Calculated properties

r2SCAN+rVV10 gives orthorhombic barium diiodide (No. 62) a formation energy of -2.1 eV atom⁻¹. When it is measured, the formation enthalpy is -144 kcal/mol (PbCl2 type, 298 K).

r2SCAN+rVV10 predicts that trigonal Pa3IBr7 (No. 156) has an electron mass m* in the basal (ab) plane of 24 m₀.

r2SCAN+rVV10 predicts that cubic Fr2LiYbCl6 (No. 225) has a net magnetization of 0.041 T.

DFT-r2SCAN gives Ta2Nb2Tc (I4/mmm) an average imaginary part of the interband relative permittivity (800–2500 nm) of 35.

r2SCAN+rVV10 predicts that monoclinic Ag2TeSe2S (No. 9) has a calculated lowest direct energy gap with spin–orbit effects of 0.50 eV.

r2SCAN+U predicts that olivine LiNiAsO4 has an AFM–PM transition temperature T_N of 32 K, a mean-field estimate of the ordering temperature of 48 K, a Curie-Weiss temperature θ_CW of -60 K, a width of the magnon spectrum of 15 meV, a maximum magnon velocity of 5.3 km/s and a spin-wave velocity along the slowest direction of 3.5 km/s.

DFT-r2SCAN predicts that monoclinic CaLa3Ni (No. 12) has a magnetic moment of 0.0 μB/atom.

DFT-r2SCAN predicts that orthorhombic LuRhIn (No. 62) has an electron occupation of the 5s subshell per indium atom of 1.1, an occupied In 5s band centre relative to E_F of -6.29 eV, an electron occupation of the 5p subshell per indium atom of 2.2 and an occupied In 5p band centre relative to E_F of -3.02 eV.

r2SCAN+U predicts that LaZnNiFeO6 (Cm) has a Zn quadrupolar coupling magnitude of 6.52 MHz, a highest-frequency Zn NQR line of 1.93 MHz, a V_zz at the Ni nucleus of 0.89 ×10²¹ V/m², a η_Q(Ni) of 0.38, a Ni quadrupolar coupling magnitude of 3.50 MHz and a highest-frequency Ni NQR line of 1.79 MHz.

DFT-r2SCAN predicts that rhombohedral LaNi2Ga (No. 166) has a formation energy of -0.5 eV atom⁻¹.

r2SCAN+U+rVV10 gives triclinic CsCd2MnI8 (No. 2) an electron occupation of the 5p subshell per iodine atom of 5.5 and an iodine 5p band centre (filled states only, valence band top at zero) of -1.55 eV.

DFT-r2SCAN predicts that orthorhombic CuAlSnS4 (No. 74) has a bulk modulus under hydrostatic loading of 87.3 GPa.

r2SCAN with spin–orbit coupling predicts that C10H7O5W (P-1) has a valence-band spin splitting of 0.00 meV, a valence-band spin-splitting coefficient α of 0.00 eV Å, a CB spin splitting of 0.00 meV and a SOC-induced spin-splitting parameter α (conduction band) of 0.00 eV Å.

DFT-r2SCAN predicts that tetragonal Y2GaSi2 (No. 127) has a V_zz at the Y nucleus of 6.02 ×10²¹ V/m², a η_Q(Y) of 0.55, a V_zz at the Ga nucleus of -4.95 ×10²¹ V/m², a η_Q(Ga) of 0.00, a Ga quadrupolar coupling magnitude of 20.5 MHz and a highest-frequency Ga NQR line of 10.2 MHz.

DFT-r2SCAN gives orthorhombic SrY3In2 (No. 26) an electron occupation of the 4d subshell per yttrium atom of 2.0, an occupied Y 4d band centre relative to E_F of -1.42 eV, an electron occupation of the 5s subshell per indium atom of 1.3, an occupied In 5s band centre relative to E_F of -5.61 eV, an electron occupation of the 5p subshell per indium atom of 2.8 and an occupied In 5p band centre relative to E_F of -1.54 eV.

DFT-r2SCAN gives rhombohedral SrHfZr2N4 (No. 160) an absorption cross section per particle volume (C_abs/V) for a small sphere immersed in water, 400 to 700 nm of 34 μm²/μm³ and an absorption cross section per particle volume (C_abs/V) for a small sphere immersed in water, 700 to 1350 nm of 7.7 μm²/μm³.

r2SCAN+U gives orthorhombic Ba4La4Cu4O9(BO3)3 (No. 25) a net magnetization of 0.007 T and a degree of spin polarisation at the Fermi energy of -26 %.

DFT-r2SCAN predicts that orthorhombic Ti6Ir5Cu (No. 65) has an absorption cross section per particle volume (C_abs/V) for a small sphere immersed in water, 400 to 700 nm of 11 μm²/μm³ and an absorption cross section per particle volume (C_abs/V) for a small sphere immersed in water, 700 to 1350 nm of 4.7 μm²/μm³.

DFT-r2SCAN predicts that tetragonal Rh4Pd2Sn2B (No. 139) has a d_NN(Rh–B) of 2.05 Å, a d_NN(Pd–B) of 2.08 Å and a d_NN(Rh–Sn) of 2.85 Å.

r2SCAN with spin–orbit coupling gives orthorhombic LiAcCd2O4 (No. 63) a valence-band spin splitting of 0.00 meV, a valence-band spin-splitting coefficient α of 0.00 eV Å, a CB spin splitting of 0.00 meV and a SOC-induced spin-splitting parameter α (conduction band) of 0.00 eV Å.

r2SCAN+rVV10 predicts that hexagonal SrNb3Se6 (No. 193) has a formation energy of -1.3 eV atom⁻¹.

DFT-r2SCAN gives monoclinic Ag2AuNpO6 (No. 12) a calculated minimum direct band gap of 0.48 eV and a calculated fundamental gap including spin–orbit effects of 0.24 eV.

DFT-r2SCAN predicts that orthorhombic Mg3Pd3Zn2 (No. 71) has an electron occupation of the 4d subshell per palladium atom of 9.6, an occupied Pd 4d band centre relative to E_F of -3.32 eV, an electron occupation of the 3d subshell per zinc atom of 10 and an occupied Zn 3d band centre relative to E_F of -7.64 eV.

r2SCAN+rVV10 predicts that monoclinic Na2Ag2CaCl6 (No. 12) has a d_NN(Ca–Cl) of 2.71 Å, a d_NN(Ag–Cl) of 2.74 Å and a d_NN(Na–Cl) of 2.75 Å.